First-principles data

the reaction MoOF4(g) + 3 CH3CH2OH(g) → Mo(s) + 3 CH3CHO(g) + H2O(g) + 4 HF(g) by optB88-vdW//rev-vdW-DF2 (remark: this method missed its lab check, putting depositions too far uphill) => ZPE-uncorrected reaction energy (electronic energies only) 4.17 eV, reaction free energy at 200 °C with each gas at 1 bar 1.02 eV, reaction free energy at 300 °C with each gas at 1 bar 0.45 eV, reaction free energy at 400 °C with each gas at 1 bar -0.13 eV
the reaction Ru(cymene)(chd)(g) + 5/2 CH3OH(g) → Ru(s) + 8 C2H4(g) + 5/2 CO(g), chd: 1,3-cyclohexadiene, cymene: p-cymene by optB88-vdW//rev-vdW-DF2 (remark: this method missed its lab check, putting depositions too far uphill) => ZPE-uncorrected reaction energy (electronic energies only) 6.40 eV, reaction free energy at 200 °C with each gas at 1 bar 0.08 eV, reaction free energy at 300 °C with each gas at 1 bar -1.09 eV, reaction free energy at 400 °C with each gas at 1 bar -2.24 eV
reaction RhCl(PF3)2(g) + 1/2 H2O2(g) → Rh(s) + 2 PF3(g) + 1/2 O2(g) + HCl(g) by rev-vdW-DF2 (remark: this method missed its lab check, putting depositions too far uphill) => ZPE-uncorrected reaction energy (electronic energies only) 0.59 eV, reaction free energy at 200 °C with each gas at 1 bar -0.95 eV, reaction free energy at 300 °C with each gas at 1 bar -1.23 eV, reaction free energy at 400 °C with each gas at 1 bar -1.50 eV
the reaction Sc(acac)3(g) + 6 Al(C2H5)3(g) → Al3Sc(s) + 3 Al(C2H5)2(acac)(g) + 12 C2H4(g) + 6 H2(g), acac: acetylacetonate by RPBE//rev-vdW-DF2 (remark: this method missed its lab check, putting depositions too far uphill) => ZPE-uncorrected reaction energy (electronic energies only) 7.71 eV, reaction free energy at 200 °C with each gas at 1 bar -2.20 eV, reaction free energy at 300 °C with each gas at 1 bar -3.93 eV, reaction free energy at 400 °C with each gas at 1 bar -5.64 eV
reaction 3 Rh(acac)(CO)2(g) + 4 SiH4(g) → Rh3Si4(s) + 3 CH3CCH(g) + 3 CH2CO(g) + 6 CO(g) + 13/2 H2(g) + 3 H2O(g), acac: acetylacetonate by optB88-vdW//rev-vdW-DF2 (remark: this method missed its lab check, putting depositions too far uphill) => ZPE-uncorrected reaction energy (electronic energies only) 8.36 eV, reaction free energy at 200 °C with each gas at 1 bar -2.49 eV, reaction free energy at 300 °C with each gas at 1 bar -4.54 eV, reaction free energy at 400 °C with each gas at 1 bar -6.59 eV
the reaction Ni(PF3)4(g) + 2 SiH2I2(g) → NiSi2(s) + 4 PF3(g) + 4 HI(g) by RPBE//rev-vdW-DF2 (remark: this method missed its lab check, putting depositions too far uphill) => ZPE-uncorrected reaction energy (electronic energies only) 2.95 eV, reaction free energy at 200 °C with each gas at 1 bar -0.79 eV, reaction free energy at 300 °C with each gas at 1 bar -1.48 eV, reaction free energy at 400 °C with each gas at 1 bar -2.16 eV
reaction Ir(EtCp)(chd)(g) + 9/2 CH3CH2OH(g) → Ir(s) + 9/2 CH3CHO(g) + 13/2 C2H4(g), chd: 1,3-cyclohexadiene by optB88-vdW//rev-vdW-DF2 (remark: this method missed its lab check, putting depositions too far uphill) => ZPE-uncorrected reaction energy (electronic energies only) 4.64 eV, reaction free energy at 200 °C with each gas at 1 bar -0.78 eV, reaction free energy at 300 °C with each gas at 1 bar -1.75 eV, reaction free energy at 400 °C with each gas at 1 bar -2.71 eV
reaction 2 Ru(C6H6)(chd)(g) + 6 SiH3Cl(g) → Ru2Si3(s) + 2 C6H6(g) + 3 SiCl2(g) + 6 C2H2(g) + 11 H2(g), chd: 1,3-cyclohexadiene by r2SCAN+rVV10//rev-vdW-DF2 (remark: this method missed its lab check, putting depositions too far uphill) => ZPE-uncorrected reaction energy (electronic energies only) 14.47 eV, reaction free energy at 200 °C with each gas at 1 bar 3.74 eV, reaction free energy at 300 °C with each gas at 1 bar 1.80 eV, reaction free energy at 400 °C with each gas at 1 bar -0.16 eV
reaction WOCl4(g) + 5 SiH2I2(g) → WSi2(s) + 2 SiCl2(g) + SiO(g) + 10 HI(g) by optB88-vdW//rev-vdW-DF2 (remark: this method missed its lab check, putting depositions too far uphill) => ZPE-uncorrected reaction energy (electronic energies only) 8.34 eV, reaction free energy at 200 °C with each gas at 1 bar 3.44 eV, reaction free energy at 300 °C with each gas at 1 bar 2.54 eV, reaction free energy at 400 °C with each gas at 1 bar 1.64 eV
the reaction Ti(C6H6)2(g) + 2 SiH2Cl2(g) → TiSi2(s) + 2 C6H6(g) + 4 HCl(g) by rev-vdW-DF2 (remark: this method missed its lab check, putting depositions too far uphill) => ZPE-uncorrected reaction energy (electronic energies only) 1.22 eV, reaction free energy at 200 °C with each gas at 1 bar -0.58 eV, reaction free energy at 300 °C with each gas at 1 bar -0.94 eV, reaction free energy at 400 °C with each gas at 1 bar -1.31 eV
reaction Ti(N(CH3)2)4(g) + 3 [Al(CH3)2Cl]2(g) + 5/2 H2(g) → Al3Ti(s) + 3 Al(CH3)Cl2(g) + 4 CH3NCH2(g) + 9 CH4(g) by optB88-vdW//rev-vdW-DF2 (remark: this method missed its lab check, putting depositions too far uphill) => ZPE-uncorrected reaction energy (electronic energies only) 4.20 eV, reaction free energy at 200 °C with each gas at 1 bar -1.92 eV, reaction free energy at 300 °C with each gas at 1 bar -3.16 eV, reaction free energy at 400 °C with each gas at 1 bar -4.37 eV
reaction Mo((CH3)3CN)2(N(CH3)2)2(g) + 2 SiCl4(g) + 5 H2(g) → MoSi2(s) + 2 CH3C(CH2)CH3(g) + 2 CH3NCH2(g) + 8 HCl(g) + 2 NH3(g) by r2SCAN+rVV10//rev-vdW-DF2 (remark: this method missed its lab check, putting depositions too far uphill) => ZPE-uncorrected reaction energy (electronic energies only) 7.19 eV, reaction free energy at 200 °C with each gas at 1 bar 2.35 eV, reaction free energy at 300 °C with each gas at 1 bar 1.37 eV, reaction free energy at 400 °C with each gas at 1 bar 0.40 eV
reaction Ir(C2H4)2Cp(g) + 1/2 [Al(N(CH3)2)3]2(g) → IrAl(s) + 2/3 CpH(g) + 3 CH3NCH2(g) + 8/3 C2H4(g) + 1/3 CH4(g) by r2SCAN+rVV10//rev-vdW-DF2 (remark: this method missed its lab check, putting depositions too far uphill) => ZPE-uncorrected reaction energy (electronic energies only) 3.31 eV, reaction free energy at 200 °C with each gas at 1 bar -1.21 eV, reaction free energy at 300 °C with each gas at 1 bar -2.06 eV, reaction free energy at 400 °C with each gas at 1 bar -2.90 eV
reaction 7/3 IrAl(s) + IrCl(CO)3(g) → Al2O3(s) + 1/3 AlCl3(s) + 10/3 Ir(s) + 3 C(s) by RPBE//rev-vdW-DF2 (remark: this method missed its lab check, putting depositions too far uphill) => ZPE-uncorrected reaction energy (electronic energies only) -5.72 eV, reaction free energy at 200 °C with each gas at 1 bar -4.05 eV, reaction free energy at 300 °C with each gas at 1 bar -3.72 eV, reaction free energy at 400 °C with each gas at 1 bar -3.39 eV
the reaction Ta(CH3)3Cl2(g) + 6 SiH3Cl(g) → TaSi2(s) + 3 SiH2Cl2(g) + SiCl2(g) + 9/2 H2(g) + 3 CH4(g) by r2SCAN+rVV10//rev-vdW-DF2 (remark: this method missed its lab check, putting depositions too far uphill) => ZPE-uncorrected reaction energy (electronic energies only) -2.75 eV, reaction free energy at 200 °C with each gas at 1 bar -4.84 eV, reaction free energy at 300 °C with each gas at 1 bar -5.28 eV, reaction free energy at 400 °C with each gas at 1 bar -5.72 eV
reaction NbCp(CO)4(g) + 2 SiH4(g) → NbSi2(s) + 5/3 CH3CCH(g) + 4 CO(g) + 19/6 H2(g) by rev-vdW-DF2 (remark: this method missed its lab check, putting depositions too far uphill) => ZPE-uncorrected reaction energy (electronic energies only) 4.11 eV, reaction free energy at 200 °C with each gas at 1 bar -0.07 eV, reaction free energy at 300 °C with each gas at 1 bar -0.88 eV, reaction free energy at 400 °C with each gas at 1 bar -1.69 eV
reaction 10/3 TaSi2(s) + TaCp(CO)4(g) → 2 SiO2(s) + 14/3 SiC(s) + 13/3 TaC(s) + 5/2 H2(g) by optB88-vdW//rev-vdW-DF2 (remark: this method missed its lab check, putting depositions too far uphill) => ZPE-uncorrected reaction energy (electronic energies only) -16.70 eV, reaction free energy at 200 °C with each gas at 1 bar -16.98 eV, reaction free energy at 300 °C with each gas at 1 bar -16.91 eV, reaction free energy at 400 °C with each gas at 1 bar -16.85 eV
the reaction Co(tmeda)Cl2(g) + 8/3 SiH4(g) → CoSi2(s) + tmeda(g) + 2/3 SiHCl3(g) + 5 H2(g), tmeda: tetramethylethylenediamine by RPBE//rev-vdW-DF2 (remark: this method missed its lab check, putting depositions too far uphill) => ZPE-uncorrected reaction energy (electronic energies only) -2.19 eV, reaction free energy at 200 °C with each gas at 1 bar -3.88 eV, reaction free energy at 300 °C with each gas at 1 bar -4.18 eV, reaction free energy at 400 °C with each gas at 1 bar -4.50 eV
reaction 2 TiI4(g) + SiCl4(g) + 4 H2(g) → TiSi(s) + TiCl4(g) + 8 HI(g) by optB88-vdW//rev-vdW-DF2 (remark: this method missed its lab check, putting depositions too far uphill) => ZPE-uncorrected reaction energy (electronic energies only) 6.09 eV, reaction free energy at 200 °C with each gas at 1 bar 4.38 eV, reaction free energy at 300 °C with each gas at 1 bar 4.07 eV, reaction free energy at 400 °C with each gas at 1 bar 3.77 eV
reaction 2 Ir(EtCp)(cod)(g) + 9 Al(CH3)3(g) → Ir2Al9(s) + 57/2 C2H4(g) + 9/2 H2(g), cod: 1,5-cyclooctadiene by RPBE//rev-vdW-DF2 (remark: this method missed its lab check, putting depositions too far uphill) => ZPE-uncorrected reaction energy (electronic energies only) 9.20 eV, reaction free energy at 200 °C with each gas at 1 bar -5.90 eV, reaction free energy at 300 °C with each gas at 1 bar -8.74 eV, reaction free energy at 400 °C with each gas at 1 bar -11.54 eV
reaction Ru(EtCp)2(g) → Ru(s) + 19/2 C(s) + 9/2 CH4(g) by RPBE//rev-vdW-DF2 (remark: this method missed its lab check, putting depositions too far uphill) => ZPE-uncorrected reaction energy (electronic energies only) -3.83 eV, reaction free energy at 200 °C with each gas at 1 bar -6.12 eV, reaction free energy at 300 °C with each gas at 1 bar -6.54 eV, reaction free energy at 400 °C with each gas at 1 bar -6.95 eV